Relaxed structures from a DFT study of an O vacancy near the interface of Al2O3 on In-terminated InP(001)

They can include metastable forms and reference structures, such as a clean host or a free molecule. Learned potentials proposed many of the starting structures, and made any amorphous part.

A periodic cell (Al116H4In112O195P96, charge +2), relaxed in HSE06:
523
Lattice="11.8136 11.8136 0 -11.8136 11.8136 0 0.3338 0.4991 31.6408" pbc="T T T"
In -5.385 17.551 0.043
O -3.936 10.767 0.075
O 7.884 10.82 0.097
In -11.366 11.943 0.06
In 0.508 11.931 0.112
In -0.348 6.353 0.194
In -2.832 14.888 0.185
In 2.757 15.117 0.247
In -0.361 18.144 0.182
In -2.832 3.107 0.28
In 2.7 3.411 0.274
In 6.08 11.836 0.438
In -5.74 11.759 0.466
In -8.884 9.068 0.893
In 8.929 9.239 0.937
In 2.933 9.096 1.03
In -2.905 9.219 0.995
P 4.516 4.776 1.601
P 4.517 16.543 1.568
P -4.419 13.563 1.683
P 7.404 13.573 1.739
P -1.526 16.468 1.715
P 1.521 1.723 1.794
P -1.519 4.704 1.753
P -4.53 7.458 1.766
P 7.329 7.491 1.794
P 1.544 13.521 1.835
P 1.364 19.233 1.814
P 1.346 7.429 1.872
P -1.186 10.774 1.894
P 10.641 10.777 1.892
P -7.304 10.584 2.028
P 4.556 10.639 2.056
In 0.018 3.203 3.21
In -2.864 12.129 3.229
In 8.968 12.117 3.243
In 0.009 15.009 3.199
In -5.921 15.073 3.154
In 5.893 15.074 3.177
In 3.051 17.889 3.213
In -2.994 6.107 3.296
In 3.058 6.092 3.258
In -2.966 17.904 3.282
In 0.06 20.92 3.322
In -5.863 8.966 3.378
In 5.98 8.993 3.386
In 0.042 9.117 3.356
In -8.862 12.146 3.36
In 2.977 12.143 3.402
P 1.542 4.63 4.705
P -1.469 7.594 4.737
P -4.336 10.562 4.679
P 7.5 10.57 4.704
P -7.291 13.578 4.73
P -4.437 16.443 4.743
P 1.541 16.441 4.686
P -1.444 19.397 4.719
P -1.443 1.786 4.76
P -4.445 4.638 4.76
P -7.409 7.571 4.79
P 4.423 7.6 4.802
P -10.262 10.567 4.79
P 1.552 10.569 4.81
P -1.452 13.594 4.754
P 4.529 13.592 4.764
In 0.032 0.255 6.199
In -2.93 3.209 6.244
In 3.006 3.187 6.221
In -5.881 6.126 6.245
In 0.064 6.131 6.181
In 5.944 6.124 6.234
In -2.904 9.101 6.216
In 8.932 9.088 6.21
In -5.828 12.039 6.173
In 5.998 12.043 6.188
In 0.023 12.072 6.205
In -2.934 15.02 6.241
In 2.997 15.012 6.227
In 0.073 17.94 6.175
In -8.814 9.105 6.274
In 3.003 9.108 6.291
P 1.526 1.71 7.683
P -1.421 4.681 7.682
P 4.468 4.658 7.704
P -4.393 7.631 7.681
P 1.509 7.608 7.699
P 7.432 7.625 7.676
P -7.307 10.589 7.687
P -1.434 10.579 7.682
P 4.511 10.595 7.696
P 10.39 10.576 7.679
P -4.385 13.51 7.695
P 1.52 13.529 7.684
P 7.437 13.516 7.704
P -1.418 16.491 7.676
P 4.461 16.474 7.713
P 1.512 19.422 7.694
In -2.895 6.164 9.148
In -2.89 17.973 9.147
In 0.049 3.19 9.155
In 2.998 6.139 9.166
In -5.856 9.102 9.172
In 0.033 9.098 9.158
In 5.966 9.098 9.167
In -2.9 12.045 9.171
In 8.923 12.042 9.168
In -8.808 12.052 9.158
In 3.005 12.059 9.158
In -5.858 14.999 9.165
In 0.045 15.006 9.159
In 5.956 15.003 9.166
In 2.996 17.959 9.17
In 0.038 20.911 9.157
P -1.412 1.705 10.639
P -4.371 4.686 10.618
P 1.506 4.684 10.636
P -7.322 7.601 10.639
P -1.423 7.618 10.646
P 4.494 7.601 10.633
P -4.373 10.566 10.645
P 1.507 10.584 10.621
P 7.446 10.566 10.64
P -7.34 13.533 10.637
P -1.414 13.519 10.64
P 4.475 13.538 10.634
P -4.368 16.494 10.617
P 1.506 16.501 10.635
P -1.419 19.431 10.643
P 1.507 22.396 10.624
In 2.97 9.07 12.049
In -2.883 3.217 12.076
In 2.984 3.205 12.084
In -5.825 6.148 12.131
In 0.046 6.147 12.14
In 5.989 6.145 12.125
In -2.907 9.078 12.114
In 8.911 9.08 12.11
In 0.049 12.045 12.141
In 11.859 12.042 12.143
In -5.833 12.076 12.095
In 5.986 12.08 12.085
In -2.881 15.029 12.082
In 2.992 15.029 12.081
In 0.049 17.964 12.139
In 2.965 20.879 12.053
P -7.353 10.544 13.465
P 4.469 10.553 13.458
P 7.459 13.583 13.55
P 1.501 1.774 13.584
P -1.422 4.651 13.612
P 4.486 4.651 13.565
P -4.321 7.587 13.638
P 1.521 7.644 13.608
P 7.495 7.586 13.629
P -1.459 10.554 13.602
P 10.35 10.556 13.605
P -4.352 13.579 13.554
P 1.511 13.593 13.574
P -1.412 16.465 13.612
P 4.487 16.47 13.572
P 1.519 19.455 13.616
In 5.985 9.171 14.94
In -8.786 12.049 14.901
In 3.048 12.07 14.895
In 3.004 6.115 15.017
In -5.841 9.162 14.951
In -2.901 12.1 15.04
In 8.904 12.106 15.04
In -5.87 14.988 15.049
In 3.007 17.935 15.029
In 0.014 3.195 15.142
In -0.037 9.041 15.097
In 0.042 15.019 15.137
In 5.953 14.998 15.053
In -2.854 17.892 15.145
In -0.04 20.855 15.1
In -2.858 6.077 15.156
P 4.607 7.583 16.41
P 1.43 10.747 16.353
P -4.552 10.771 16.443
P 7.262 10.776 16.447
P -7.175 13.285 16.435
P 4.646 13.304 16.449
P 4.602 19.393 16.438
P 1.41 22.551 16.375
P 1.554 4.698 16.56
P -1.4 13.471 16.605
P 10.384 13.471 16.626
P -4.382 16.39 16.609
P 7.426 16.397 16.63
P 1.57 16.513 16.579
P -1.311 7.455 16.714
P -1.323 19.272 16.714
In 2.975 9.116 17.425
In 2.955 20.915 17.448
In -3.027 9.095 17.481
In 8.798 9.117 17.501
In -8.798 14.736 17.613
In 3.064 14.772 17.662
In 6.322 6.436 17.921
In -5.517 6.414 17.971
In 0.291 0.442 18.14
In 0.352 12.298 18.107
In -2.969 14.794 18.11
In 8.814 14.792 18.143
In 0.488 6.163 18.427
O 1.502 7.95 18.35
In -5.779 12.164 18.432
In 6.025 12.166 18.441
In 0.456 17.981 18.42
O 1.49 19.749 18.375
O -4.538 8.094 18.571
O 7.28 8.11 18.571
O 1.489 2.015 18.761
O 1.541 13.85 18.8
O -4.038 13.204 19.104
O -7.43 15.136 19.125
O 7.722 13.234 19.151
O 4.402 15.163 19.206
H -2.2 15.849 19.242
H -2.241 4.015 19.299
O -9.12 10.104 19.317
O 2.702 10.13 19.298
O -3.186 10.194 19.313
O 8.613 10.222 19.329
O 3.328 6.002 19.663
Al 1.334 8.997 19.732
O -6.17 10.262 19.821
O 5.627 10.264 19.794
O -7.506 12.481 19.757
O 4.311 12.505 19.775
O 3.379 17.866 19.775
Al 1.313 20.781 19.769
O 0.692 4.583 19.881
Al -4.687 9.279 19.876
Al 7.122 9.298 19.882
O 0.701 16.415 19.885
O -5.792 17.637 19.927
Al 4.54 4.828 19.959
O -0.369 9.323 20.005
O -0.262 11.752 20.006
O 6.049 17.639 19.994
O -0.386 21.171 20.016
O 11.465 11.8 20.054
Al 4.559 16.661 20.055
Al 1.088 2.902 20.216
Al 1.146 14.752 20.249
Al -1.705 10.612 20.255
Al 10.071 10.635 20.304
Al -7.846 10.831 20.322
Al 3.972 10.848 20.318
O -0.101 6.917 20.614
O -0.092 18.776 20.613
Al -7.476 14.055 20.69
Al 4.341 14.06 20.763
Al -3.84 13.235 20.905
O -0.445 2.463 20.991
Al 7.91 13.244 20.954
O -5.583 14.006 21.043
O -0.378 14.236 21.007
Al 3.055 6.798 21.144
O 2.252 8.322 21.102
O 2.565 2.928 21.203
O -2.288 12.207 21.245
O 6.209 14.024 21.162
O 2.238 20.164 21.159
O 9.464 12.259 21.324
O 2.596 14.807 21.271
Al 3.093 18.668 21.262
Al 0.438 5.471 21.366
O -4.686 8.227 21.366
O 7.113 8.237 21.351
Al 0.466 17.333 21.357
Al 6.157 6.726 21.492
Al -0.853 8.307 21.476
O -7.086 15.845 21.549
Al -0.872 20.149 21.494
Al -5.664 6.722 21.557
O -2.264 9.512 21.556
O -3.231 14.853 21.615
O -2.286 21.333 21.586
Al -0.382 12.535 21.672
Al 11.306 12.596 21.749
O 8.485 14.882 21.713
O 4.742 15.883 21.663
Al -5.113 15.537 21.948
O 3.149 10.641 21.996
O -8.665 10.683 21.997
Al -1.597 3.25 22.11
O 2.095 5.634 22.146
O 4.509 6.886 22.147
O 7.244 11.973 22.141
Al -1.512 15.053 22.119
O -4.49 12.081 22.211
Al 6.668 15.507 22.152
O 2.079 17.483 22.17
O 4.546 18.811 22.245
O 4.242 12.999 22.344
O -7.584 13.059 22.342
O -0.867 16.695 22.337
O -0.903 4.87 22.366
O -4.855 17.264 22.44
O -10.645 12.719 22.51
O 1.238 12.739 22.525
Al 3.045 4.038 22.578
O -1.974 7.373 22.641
Al -3.388 8.548 22.607
Al 8.425 8.546 22.647
Al 2.128 9.239 22.627
Al 3.084 15.981 22.648
O 6.931 17.285 22.569
O -1.99 19.174 22.628
O 0.314 8.98 22.69
O 0.275 20.879 22.698
Al 2.094 21.113 22.66
Al 5.909 12.909 22.814
Al -5.91 13.009 22.774
Al -2.8 11.466 22.898
Al 8.873 11.519 23
Al 2.837 12.142 22.975
Al -9.015 12.181 22.955
O -0.913 11.411 23.077
O 10.759 11.48 23.202
O -0.915 2.309 23.446
O -5.211 14.626 23.423
O -0.794 14.245 23.529
Al -1.55 5.985 23.612
O 6.428 14.522 23.624
Al -1.536 17.792 23.59
O 1.554 3.687 23.73
O 2.845 8.084 23.792
O -3.275 9.967 23.777
O 8.461 9.953 23.829
O 1.691 15.546 23.844
Al 0.919 2.018 23.924
O 4.098 4.693 23.894
Al 3.726 6.521 23.937
Al -0.09 10.166 23.949
Al 1.03 13.871 23.949
O 2.772 19.988 23.868
O 7.529 7.652 23.983
O 4.177 16.739 23.962
Al -0.143 22.047 23.975
O -4.141 7.724 24.082
O -2.782 12.851 24.071
Al -4.438 17.738 24.119
Al -4.439 6.007 24.224
O 8.724 12.926 24.163
Al 3.829 18.559 24.22
O 1.671 22.232 24.229
O 1.705 10.283 24.255
O -2.85 5.135 24.427
Al -4.247 13.6 24.41
O -2.834 16.901 24.379
O 2.758 12.984 24.546
O -9.133 13.103 24.505
O -0.094 6.3 24.579
O 6.063 12.238 24.581
O -5.648 12.541 24.576
O -0.124 18.142 24.596
Al 7.231 13.536 24.839
Al 1.143 5.022 24.851
Al 1.182 16.926 24.92
O 5.138 6.754 24.956
Al 10.207 13.43 25.076
Al -1.477 13.477 25.123
O -6.722 7.395 25.188
Al -3.116 8.857 25.161
Al 2.352 8.946 25.254
Al 8.097 8.918 25.259
O -1.021 9.511 25.344
Al 2.294 20.934 25.289
O 0.166 1.374 25.393
O 2.546 5.905 25.391
O 0.26 13.21 25.42
Al 5.064 16.222 25.375
Al -6.767 16.596 25.402
O -5.017 16.642 25.377
O 6.767 16.661 25.401
O -0.912 21.364 25.406
O 6.279 9.517 25.546
O 2.567 17.807 25.516
O -2.443 19.36 25.718
O -2.251 7.405 25.757
Al -0.525 19.554 25.838
Al -3.321 4.098 25.901
Al -0.406 7.614 25.888
Al -3.361 15.927 25.9
O -1.66 3.29 25.968
Al 6.016 11.197 26.029
O -4.146 14.24 26.04
Al 5.326 8.133 26.064
Al 3.656 13.123 26.064
Al -8.399 13.289 26.069
O 4.634 14.657 26.104
O -1.708 15.07 26.065
Al -5.848 13.129 26.236
O -7.032 14.702 26.184
O 7.741 14.318 26.282
O 1.138 20.122 26.345
O 0.978 4.242 26.441
O 1.175 8.313 26.378
O 3.656 8.732 26.391
O -8.329 9.154 26.547
O 9.661 12.247 26.461
O -2.139 12.282 26.525
O 0.988 16.096 26.492
Al -6.717 8.293 26.694
O -3.305 9.644 26.742
O 4.502 11.716 26.738
O -7.244 12.193 26.765
O 8.502 9.682 26.872
Al -1.612 10.53 26.886
Al 10.181 10.483 26.893
Al 0.564 0.961 27.021
Al 0.733 12.748 27.01
O 4.548 17.01 26.984
Al 2.544 5.089 27.123
O 4.45 5.303 27.058
O 0.197 11.128 27.204
Al 2.614 16.921 27.196
O -0.769 18.351 27.199
Al -2.53 18.463 27.225
Al -0.471 3.604 27.26
Al -2.44 6.544 27.288
O -0.68 6.451 27.251
O -5.137 7.329 27.256
O 6.483 7.466 27.273
O 2.367 13.21 27.315
O -9.615 13.287 27.326
Al -0.434 15.376 27.283
O 0.143 22.96 27.275
O 6.869 12.06 27.363
O -3.234 16.88 27.407
O -3.128 4.959 27.473
O -4.975 12.482 27.626
Al 8.38 13.018 27.564
Al -3.341 13.146 27.654
Al 2.39 19.963 27.71
Al 2.563 8.082 27.778
Al 4.805 15.351 27.873
Al -7.061 15.492 27.98
O -0.406 2.009 28.056
O 1.905 6.42 28.12
Al -4.195 8.746 28.083
O -0.302 13.762 28.054
Al 7.578 8.838 28.24
O -5.933 9.442 28.15
Al 5.676 17.963 28.167
O 1.879 18.264 28.179
O 4.193 19.313 28.183
O 2.986 3.77 28.289
Al 5.512 6.349 28.321
O -1.118 9.483 28.417
O 3.077 15.579 28.361
Al 5.335 12.053 28.534
O -1.111 21.234 28.45
O -2.947 7.44 28.643
O 4.111 7.546 28.576
O 6.008 9.718 28.61
Al -6.548 12.241 28.601
O 4.845 13.793 28.613
O 6.229 16.277 28.591
Al 0.209 17.929 28.574
O -3.043 19.263 28.645
Al 0.281 6.116 28.655
O -3.228 14.591 28.667
O -5.683 16.466 28.67
Al 0.354 10.348 28.762
O -7.03 13.963 28.818
O 8.732 14.389 28.782
O -0.168 16.218 28.846
O -0.17 4.423 28.851
O 1.932 9.498 28.865
Al -8.872 13.762 28.945
Al 7.948 15.945 28.939
Al -3.941 16.134 28.925
O 1.82 21.317 28.897
Al 0.247 22.228 28.852
O 9.132 12.025 28.991
Al 3.038 13.685 28.954
O -2.642 12.177 29.111
O -8.25 11.941 29.26
O 3.631 11.888 29.339
Al -6.717 8.453 29.416
Al 10.427 13.166 29.423
Al -1.133 13.018 29.467
Al 5.131 8.575 29.589
O -3.558 9.527 29.585
Al -1.877 8.421 29.662
Al -1.89 20.184 29.687
O -0.336 7.18 29.829
O 8.362 9.478 29.773
O -0.46 18.86 29.829
O -5.862 6.97 29.877
Al -8.883 10.489 29.894
O -0.026 11.679 29.903
O 11.636 11.796 29.925
O 6.084 7.118 29.96
Al 2.954 10.471 29.997
Al -3.834 11.187 29.977
Al 7.984 11.153 29.996
O 6.406 12 30.027
O -5.518 11.811 30.053
O 1.703 13.934 30.138
O 1.663 2.18 30.165
Al 0.491 3.504 30.239
Al 0.558 15.294 30.209
O -7.705 9.315 30.531
O -3.715 4.775 30.626
O -3.715 16.66 30.641
O 4.116 9.357 30.735
O -0.925 14.294 30.747
O -0.995 2.543 30.778
H -7.641 15.127 30.765
H 4.244 14.815 30.851
O 1.201 4.793 31.211
O 1.286 16.53 31.215
O -1.56 8.481 31.395
O -9.726 10.847 31.382
O -1.458 20.297 31.421
O 2.073 10.812 31.464
In -5.081 6.175 31.625
